First-principles data

## Ga8B4AsPSb10 in Cm
PET-OMAD-S (machine-learned potential) results
remark: without LO-TO splitting
highest-frequency Γ mode without LO–TO splitting: 561 cm^-1